DFT results

1. Pb₃Hf₂SnO₉ (P3m1, No. 156): DFT-r2SCAN lattice constant a 5.828 Å, lattice constant c 7.233 Å
2. TbPtP (P-6m2): DFT-PBEsol lattice constant a 4.097 Å, lattice constant c 3.813 Å, density 11.53 g/cm³, mean distance to the nearest neighbour 2.590 Å, shortest distance between two atoms 2.366 Å
3. MnPd₆Ni (P4/mmm, No. 123), substitutional silver on the palladium site (Ag_Pd) (next to 2 Mn, 2 Ni and 8 Pd), 1 out of 24: DFT-r2SCAN lattice constant a 3.871 Å, lattice constant c 7.774 Å, mean distance from the doped site to its 12 nearest neighbours 2.759 Å
4. MgVO₃ (Cmcm, No. 63), substitutional nickel on the vanadium site (Ni_V), 1 out of 6: DFT-r2SCAN lattice constant a 5.250 Å, lattice constant b 10.09 Å, lattice constant c 5.228 Å, mean distance from the doped site to its nearest neighbour 1.739 Å, change in volume per atom -0.098 %